First-principles data

We ran r2SCAN+rVV10 on the band of the bend of OH bonded to Zn (one mode per cell) at the reacting site before the step Zn-O-H* + Hf(NMe2)4 → Zn-O-Hf(NMe2)3* + HNMe2 (earlier: ZnMe2 binds at O-H and loses Me as CH4, then H2O replaces the grafted group's Me with OH, releasing CH4) on α-cristobalite SiO2(101) with a single-silanol density of 4.9 nm⁻² (supercell cross-section 1.6 nm²) (remark: not checked against measurements) and found that its IR band intensity per simulation cell (electric field along the surface normal) is 22 km/mol.

When the band of the skeletal bend at C bonded to O and Ru (mixed with the skeletal bend at Ru bonded to C and 9 Ru; 2 modes per cell) at the reacting site after the step CoCp(CO)2 → Co(C5H5)(CO)* + CO* on clean Ru(0001) (supercell cross-section 1.0 nm²) is calculated with rev-vdW-DF2 (remark: not checked against measurements; the product may have lower forms), the IR band intensity per simulation cell (electric field along the surface normal) is 0.0 km/mol.

When the band of the Hf-O stretch of OH bonded to two Hf (mixed with the bend of OH bonded to two Hf; antisymmetric Hf-O stretch of O bonded to four Hf; the lower in wavenumber of 2 such; one mode per cell) at the reacting site before the step O-H* + O-Hf(OH)3* → (O)2Hf(OH)2* + H2O (earlier: HfCl4 binds at O-H and loses Cl as HCl, then H2O replaces the grafted group's Cl with OH, releasing HCl (three times)) on hydroxylated (-111)-oriented monoclinic HfO2 surface with 2.3 × 10¹⁴ terminal and 2.3 × 10¹⁴ bridging OH per cm² (supercell cross-section 1.3 nm²) is calculated with DFT-PBEsol (remark: not checked against measurements; less sure, as it couples to atoms that were held), the IR band intensity per simulation cell (electric field along the surface normal) is 1.7 km/mol.

When the band of the antisymmetric Hf-O stretch of O bonded to C and Hf (mixed with the O-C stretch of CH3 bonded to O; one mode per cell) at the reacting site after the step Si-H* + Hf(OMe)4 → Si-Hf(OMe)3* + MeOH on H-terminated Si(100)-(2×1) (one H per dimer atom) (supercell cross-section 1.2 nm²) is calculated with DFT-PBEsol (remark: not checked against measurements; the product may have lower forms), the IR band intensity per simulation cell (electric field along the surface normal) is 0.0 km/mol.

When the band of the wag of SiH2 bonded to two O (mixed with the antisymmetric Si-O stretch of O bonded to Ga and Si; one mode per cell) at the reacting site after the step O-H* + O-SiH2(NEt2)* → (O)2SiH2* + HNEt2 (earlier: SiH2(NEt2)2 binds at O-H and loses NEt2 as HNEt2) on amorphous InGaZnO4 slab bearing 6.9 OH per square nanometer of surface (supercell cross-section 1.2 nm²) is calculated with r2SCAN+rVV10 (remark: not checked against measurements; one small patch, and a learned potential made the glass; the product may have lower forms), the IR band intensity per simulation cell (electric field along the surface normal) is 0.7 km/mol.